Sn₃Ge₅ (space group P3m1, trigonal), +0.5% (0001) biaxial strain
functional: DFT (PBEsol)
unit-cell parameter a: 4.262 Å
length of lattice vector c: 13.88 Å
calculated density: 5.470 g/cm3
avg. NN distance rNN: 2.550 Å
shortest center-to-vertex distance in the Ge coordination polyhedron: 2.461 Å
first-shell Ge bond distance (max.): 2.634 Å

Ti₃CrW₂N₆ (space group P6̄, hexagonal)
functional: MACE-MPA-0 (machine-learned potential)
bulk modulus B0: 260 GPa

SnHgZnTe₃ (space group Cm, monoclinic)
functional: DFT (r2SCAN)
average electron effective mass: 0.38 m_0

rock-salt HfC (space group Fm3̄m, cubic), -2.4% equibiaxial strain in (001), other strain components zero
functional: DFT (PBE)
calculated band-gap energy: 0.00 eV

Zr₂CdP₂ (space group P4mm, tetragonal), at 10 gigapascals
functional: DFT (PBE)
DOS within ~0.2 eV of EF: 0.588 states/eV per atom

Fe (space group Im-3m)
functional: DFT (r2SCAN)
DOS within ~0.2 eV of EF: 0.877 states/eV per atom
mean magnitude of the group velocity on the Fermi surface: 3.873 10⁵ m/s
spin polarization near EF: -7.58 %
largest single-site spin moment (m_max): 2.443 Bohr magnetons
measured: ordered moment = 2.2 μB (for Fe, polarized neutron diffraction)

CdZn₂O₃ (space group P3m1, trigonal)
functional: DFT (PBE)
cell volume per atom: 13.8 Å³ per atom

tetragonal YC₂, +3% (100) biaxial strain
functional: revPBE
DOS within ~0.2 eV of EF: 0.282 states/eV per atom
mean magnitude of the group velocity on the Fermi surface: 8.526 10⁵ m/s